Mg substituting for Al at the coincidence interface of Al-terminated θ-CuAl2(001) with two sheets of graphene, most stable site, one solute atom per 1.08 nm², matched at 3:20 surface cells, rotated by 15°, graphene strained by 3.5% and -0.4% by r²SCAN+rVV10 (remark: an idealized interface, with no sites tried inside the graphene) → solute-to-nearest-Cu distance for the Mg solute 2.65 Å, solute-to-nearest-Al distance for the Mg solute 2.82 Å, solute-to-nearest-C distance for the Mg solute 3.10 Å, net atomic charge of the Mg solute (Bader) 1.51 e, atomic volume of the Mg solute (Voronoi) 21.6 Å^3